First-principles data

With r²SCAN+rVV10, we obtain for R-3m Ba2PCl(10-14) on Fd-3m Ge(100) an interface separation energy of 1.21 J m⁻², a shortest distance across the interface of 2.34 angstrom and an interface dipole potential of -1.77 eV. With r²SCAN+rVV10, we obtain for a cubic yttrium oxide (110)/cubic zinc telluride (110) junction an interface separation energy of 0.513 J m⁻², a shortest distance across the interface of 1.91 angstrom and an interface dipole potential of -1.09 eV. With r²SCAN+rVV10, we obtain for an orthorhombic LiC(112)/trigonal Ag2BaS2(0001) junction an interface separation energy of 0.776 J m⁻², a shortest distance across the interface of 2.22 angstrom and an interface dipole potential of -0.486 eV. With r²SCAN+rVV10, we obtain for a hexagonal Ta5N6(10-12)/rhombohedral nickel carbide (01-12) junction an interface separation energy of 3.37 J m⁻², a shortest distance across the interface of 1.80 angstrom and a Φ(film) − Φ(substrate) of -1.15 eV.